Crystal, Symmetry, Case, Method, Remark, Result
baddeleyite-type hafnium oxide, -, "Lu(Hf)-F(O), charge -1, spin 1/2, on the O site with 3 Hf at a mean 2.08 Å, about C1 symmetry, nucleus: Hf with 7 O at 2.04 to 2.26 Å, 5.65 Å from the atom with the most spin", r2SCAN on HSE06 geometries, -, net spin on the atom (in its Voronoi cell) 0.013 electrons
germanium, -, "Cr(i), at the measured lattice, charge +1, spin 5/2, about Td symmetry, nucleus: Ge with 4 Ge at 2.43 to 2.44 Å, 5.01 Å from the atom with the most spin, mean of 4 alike", PBEsol on HSE06 geometries, -, net spin on the atom (in its Voronoi cell) 0.011 electrons
HfZrO4, Pc, "Sr on Hf's site next to W on Hf's site, polar orthorhombic phase, Hf and Zr in alternate (001) planes, charge -2, spin 1, about C1 symmetry, nucleus: W with 7 O at 2.00 to 2.20 Å, part of the defect and with the most spin", DD-PBE0 on HSE06 geometries, -, net spin on the atom (in its Voronoi cell) 1.489 electrons
A-lanthanum oxide, -, "Zr(La), charge 0, spin 1/2, about Cs symmetry, nucleus: La with 7 O at 2.37 to 2.78 Å, 3.53 Å from the atom with the most spin, mean of 2 alike", PBEsol on HSE06 geometries, this charge is never the stable one, net spin on the atom (in its Voronoi cell) 0.030 electrons
alpha-quartz silica, -, "F(i)-Zr(Si), charge 0, spin 1/2, about C1 symmetry, nucleus: Si with 4 O at 1.60 to 1.67 Å, 1.67 Å from the atom with the most spin", DD-PBE0 on HSE06 geometries, -, net spin on the atom (in its Voronoi cell) -0.011 electrons
baddeleyite (zirconia), -, "Ta(Zr)-Hf(Zr), charge 0, spin 1/2, about C1 symmetry, nucleus: Ta with 7 O at 2.01 to 2.24 Å, part of the defect and with the most spin", PBEsol on HSE06 geometries, -, net spin on the atom (in its Voronoi cell) 0.475 electrons
gallium arsenide, -, "Sn(Ga)-O(As), charge +1, spin 1/2, about C3v symmetry, nucleus: Ga with 4 As at 2.44 to 2.47 Å, 4.15 Å from the atom with the most spin, mean of 3 alike", DD-PBE0 on HSE06 geometries, this charge is never the stable one, net spin on the atom (in its Voronoi cell) 0.021 electrons
beta-silicon nitride, -, "Si(N)-O(N), charge -1, spin 1/2, on the N site with 3 Si at a mean 1.74 Å and the N site with 3 Si at a mean 1.74 Å, about C1 symmetry, nucleus: Si with 3 N at 1.74 to 1.78 Å and 1 Si at 2.19 Å, 4.72 Å from the atom with the most spin", DFT-HSE06, -, net spin on the atom (in its Voronoi cell) 0.125 electrons; net s spin on the atom (in its PAW sphere) 0.026 electrons; net p spin on the atom (in its PAW sphere) 0.044 electrons; net d spin on the atom (in its PAW sphere) 0.003 electrons
4H-silicon carbide, P6_3mc, "Be(Si)-B(C), 4H polytype, charge -2, spin 1/2, on the hexagonal site of Si and the quasi-cubic site of C, about Cs symmetry, nucleus: Si with 3 C at 1.89 to 1.91 Å and 1 B at 1.91 Å, 1.91 Å from the atom with the most spin", r2SCAN on HSE06 geometries, -, net spin on the atom (in its Voronoi cell) 0.014 electrons
diamond (carbon), -, "Fe(C), charge +1, spin 1/2, about D2d symmetry, nucleus: C with 4 C at 1.51 to 1.55 Å, 2.56 Å from the atom with the most spin, mean of 8 alike", r2SCAN on HSE06 geometries, -, net spin on the atom (in its Voronoi cell) 0.003 electrons
zinc-blende GaP, F-43m, "Cr on Ga's site, charge 0, spin 3/2, about C3v symmetry, nucleus: P with 3 Ga at 2.35 to 2.38 Å and 1 Cr at 2.36 Å, 2.36 Å from the atom with the most spin, mean of 3 alike", DD-PBE0 on HSE06 geometries, -, net spin on the atom (in its Voronoi cell) -0.083 electrons
rutile tin dioxide, P4_2/mnm, "Tc(Sn), charge +1, spin 1, about C2h symmetry, nucleus: Sn with 6 O at 2.05 to 2.13 Å, 3.74 Å from the atom with the most spin, mean of 2 alike", PBEsol on HSE06 geometries, -, net spin on the atom (in its Voronoi cell) 0.004 electrons